DFT results

Formula & Space group & System & Theory & Remark & Result \\
\hline
HfZrO$_4$ & Pc & antimony on the hafnium site, polar orthorhombic phase, Hf and Zr in alternate (001) planes, charge +1, atom: Zr with 7 O at 2.02 to 2.32 Å, 3.5 Å from the defect & HSE06 ΔSCF on r²SCAN geometries & such values missed their lab check, which had only other elements & Zr 3d core-level shift (CLS) referenced to the ideal bulk crystal 0.24 eV \\
monoclinic ZrO$_2$ & - & bismuth on the zirconium site, charge +1, atom: Zr with 7 O at 2.05 to 2.30 Å, 3.5 Å from the defect & r²SCAN ΔSCF & such values missed their lab check, which had only other elements & Zr 3d core-level shift (CLS) referenced to the ideal bulk crystal 0.22 eV; Zr 3d initial-state CLS vs. defect-free bulk 0.22 eV; final-state term of the Zr 3d CLS (referenced to the defect-free bulk) 0.00 eV \\
bilayer of a-ZrO$_2$ on top of a-Al$_2$O$_3$ & - & Zr atom (bonded to 6 O at 2.02 to 2.32 Å; 2.4 Å from the defect's centre; 5.0 Å into the amorphous ZrO2 from the interface) at an O vacancy (charge +1; spin moment 1 μB; 3.1 Å into the amorphous ZrO2 from the interface) in a stack & HSE06 ΔSCF & atoms' shifts narrowly missed their lab check; one small model of the interface; the mean of any spin-split line; includes a wider rearrangement of the stack; includes a move of the unpaired electrons, which photoemission may not show & Zr 3d CLS vs. the same atom with the defect absent -0.34 eV \\
monoclinic ZrO$_2$(001)/amorphous SiO$_2$ stack & - & Zr atom (bonded to 7 O at 2.07 to 2.35 Å; 6.3 Å into the monoclinic ZrO2 from the interface) in a stack & PBEsol ΔSCF on HSE06 geometries & atoms' shifts narrowly missed their lab check; one small model of the interface & Zr 3d core-level shift relative to the mean binding energy inside the monoclinic ZrO$_2$ 0.00 eV; initial-state part of the Zr 3d shift (relative to the mean line inside the monoclinic ZrO2) 0.01 eV; final-state (screening) part of the Zr 3d shift (relative to the mean line inside the monoclinic ZrO2) -0.01 eV \\
o-Hf$_{0.5}$Zr$_{0.5}$O$_2$(100) on a-SiO$_2$ & - & Zr atom (bonded to 7 O at 2.03 to 2.26 Å; 5.4 Å from the defect's centre; 6.3 Å into the orthorhombic Hf0.5Zr0.5O2 from the interface) at interstitial H (charge +1; 2.2 Å into the orthorhombic Hf0.5Zr0.5O2 from the interface) in a stack & PBEsol ΔSCF on HSE06 geometries & atoms' shifts narrowly missed their lab check; one small model of the interface; the alloy is an ordered stand-in & core-level Zr 3d binding-energy shift (relative to the mean line inside the orthorhombic Hf0.5Zr0.5O2 without the defect) 0.13 eV; initial-state part of the Zr 3d shift (relative to the mean line inside the orthorhombic Hf0.5Zr0.5O2 without the defect) 0.14 eV; core-hole screening contribution to the Zr 3d BE shift, referenced to the average over interior sites of defect-free o-Hf$_{0.5}$Zr$_{0.5}$O$_2$ -0.01 eV \\
Pt(111)/a-ZrO$_2$/Pt(111) & - & Zr atom (bonded to 5 O at 2.04 to 2.15 Å and 2 Pt at 2.83 to 3.41 Å; 2.5 Å into the amorphous ZrO2 from the electrode's outer plane) in a stack & r²SCAN ΔSCF & atoms' shifts narrowly missed their lab check; one small model of the interface; the shift's zero is unsure by a few tenths of an eV & core-level shift (CLS) of Zr 3d from its mean binding energy in amorphous ZrO$_2$ between 3 and 5.5 Å from the metal -0.49 eV \\
alpha-quartz SiO$_2$ & - & vacancy–zirconium complex (V$_\text{Si}$–Zr$_\text{Si}$), charge 0, atom: Zr with 6 O at 1.91 to 2.79 Å, part of the defect & PBEsol ΔSCF on r²SCAN geometries & such values missed their lab check, which had only other elements & Zr 3d core-level binding energy shift relative to substitutional Zr on the Si site in charge state 0 0.37 eV \\
monoclinic HfO$_2$ & P2$_1$/c & oxygen–zirconium complex (O$_\text{i}$–Zr$_\text{Hf}$), charge 0, on the O site with 3 Hf at 2.04 to 2.14 Å, atom: Zr with 8 O at 2.08 to 2.31 Å, part of the defect & r²SCAN ΔSCF & such values missed their lab check, which had only other elements; less sure, as charge may have moved towards the hole & Zr 3d core-level binding energy shift relative to substitutional Zr on the Hf site in charge state 0 0.25 eV; final-state contribution to the Zr 3d core-level shift relative to Zr on the Hf site in charge state 0 -0.04 eV \\
bixbyite In$_2$O$_3$ & Ia$\bar{3}$ & vacancy–zirconium complex (V$_\text{In}$–Zr$_\text{In}$), charge -2, on the In site with 6 O at 2.18 Å and the In site with 6 O at 2.13 to 2.23 Å, atom: Zr with 6 O at 1.98 to 2.26 Å, part of the defect & HSE06 ΔSCF on r²SCAN geometries & such values missed their lab check, which had only other elements & Zr 3d core-level binding energy shift relative to substitutional Zr on the In site in charge state +1 -1.37 eV \\